{"compound": "O₂ interstitial in amorphous In-Ga oxide with a cation ratio of In:Ga = 1:5", "system": "at the edge of a void, where it stays an S = 1 O₂ molecule at net charge 0, neither O attached to a metal atom", "method": "DFT-HSE06", "remark": "a learned potential made the glass; not checked against measurements, and a related check on crystals missed; one site in one model", "effective correlation energy U [eV]": 0.52}
{"compound": "Zn-for-Si substitution near the interface of a-SiO₂ capping a-InGaZnO₄ (model 2)", "system": "distance to interface 2 = 1.9 Å, in a-SiO₂, O coordination number 4", "method": "DFT-HSE06", "remark": "one site in one model; includes a wider rearrangement of the stack; involves a charge at which the stack's own anions bond to each other; not converged with the cell's size; this method missed its lab check", "effective correlation energy U (charge -1) [eV]": -0.41}
{"compound": "Si_Ga near the SiO₂/GaN polar-face interfaces", "system": "3.3 Å into GaN from interface 1, Ga-polarity (0001) face of GaN touching SiO₂, 4 bonds to N", "method": "DFT-HSE06", "remark": "one site in one model; this method missed its lab check", "effective correlation energy U (charge 0) [eV]": 0.66}
{"compound": "V_Ga near the interface of Si₃N₄ on the polar faces of Al₀.₂₅Ga₀.₇₅N", "system": "3.2 Å from interface 1 toward the Al₀.₂₅Ga₀.₇₅N bulk, metal-polar (0001) Al₀.₂₅Ga₀.₇₅N/Si₃N₄ boundary, bonds to 4 N", "method": "HISS", "remark": "one site in one model; the same calculation in HSE06 missed its lab check", "effective correlation energy U (charge -1) [eV]": 0.36, "effective correlation energy U (charge -2) [eV]": 0.44}
{"compound": "O interstitial defect in a low-density amorphous InGaZnO₄ network (5.53 g cm⁻³)", "system": "at a site where it rests at charge 0 as a peroxide ion, with O bonded to Zn at 2.00 Å, In at 2.16 Å, and O bonded to Zn at 2.06 Å, Zn at 2.11 Å, In at 2.28 Å", "method": "DFT-r2SCAN", "remark": "a learned potential made the glass; not checked against measurements, and a related check on crystals missed; a single hole may be bound too weakly; one site in one model; includes a lasting rearrangement of the glass", "effective correlation energy U [eV]": -0.51}
{"compound": "interstitial Cl near the interface of HfO2/SiO2 on Si(001) (model 2)", "system": "1.7 Å into the amorphous SiO2 from interface 4, the lower (001) face of Si against SiO2, bonded to 1 Si at charge +1, bonded to 1 Hf + 1 Si at charge -1", "method": "TASK", "remark": "one site in one model; its rebonding leaves an atom further out short of a bond; not converged with the cell's size; its depth differs with its charge; the same calculation in HSE06 missed its lab check", "effective correlation energy U (charge 0) [eV]": 0.73}
{"compound": "V_Al near the interface of coherently strained Al₀.₂₅Ga₀.₇₅N on GaN(0001)", "system": "1.0-Å depth in Al₀.₂₅Ga₀.₇₅N relative to interface 2, where Al₀.₂₅Ga₀.₇₅N meets the (0001̄) N-face of GaN, 4 bonds to N", "method": "HISS", "remark": "one site in one model; a broken-symmetry spin state; the same calculation in HSE06 missed its lab check", "effective correlation energy U (charge 0) [eV]": 0.19}
{"compound": "germanium vacancy (V_Ge) near the interface of SiO₂ with (001)-oriented Si₀.₇₅Ge₀.₂₅ biaxially strained to match silicon", "system": "at a depth of 6.1 Å in the Si₀.₇₅Ge₀.₂₅ from interface 2, with 1 Ge + 3 Si as nearest neighbors", "method": "DFT-HSE06", "remark": "one site in one model; a nearby site is lower; a lower state of another sort isn't counted; not converged with the cell's size; this method missed its lab check", "effective correlation energy U (charge 0) [eV]": 0.47, "effective correlation energy U (charge -1) [eV]": 0.29}
{"compound": "interstitial O near the interface of amorphous La2O3 on amorphous SiO2", "system": "2.7 Å into the amorphous La2O3 from interface 1, bonded to 2 La + 1 O at charge 0, bonded to 3 La + 1 Si at charge -2", "method": "DFT-r2SCAN", "remark": "one site in one model; includes a wider rearrangement of the stack; the defect moves or rebonds away from this site; not converged with the cell's size; the same calculation in HSE06 missed its lab check", "effective correlation energy U (charge -1) [eV]": -0.55}
{"compound": "interstitial O atom in the vicinity of the a-Al₂O₃/a-SiO₂ interface", "system": "depth 3.4 Å in amorphous Al₂O₃ measured from interface 1, bonds to 1 O and 1 Si in the +1 charge state and to 2 Si in the -2 state", "method": "TASK", "remark": "one site in one model; includes a wider rearrangement of the stack; the defect moves or rebonds away from this site; not converged with the cell's size; an unsure charge correction; its depth differs with its charge; the same calculation in HSE06 missed its lab check", "effective correlation energy U (charge -1) [eV]": -3.43}
{"compound": "Zn-on-Al substitutional defect near the amorphous Al₂O₃/amorphous InGa₃Zn₂O₈ heterointerface", "system": "distance to interface 1 = 0.2 Å, in a-InGa₃Zn₂O₈, O coordination number 5", "method": "DFT-HSE06", "remark": "one site in one model; involves a charge at which the stack's own anions bond to each other; this method missed its lab check", "effective correlation energy U (charge 0) [eV]": -0.47}
{"compound": "Zn-on-Hf substitutional defect near the amorphous HfO₂/amorphous InGaZnO₄ heterointerface", "system": "distance to interface 2 = 0.5 Å, in a-HfO₂, O coordination number 8", "method": "TASK", "remark": "one site in one model; includes a wider rearrangement of the stack; involves a charge at which the stack's own anions bond to each other; not converged with the cell's size; the same calculation in HSE06 missed its lab check", "effective correlation energy U (charge +1) [eV]": 0.23, "effective correlation energy U (charge 0) [eV]": 0.35}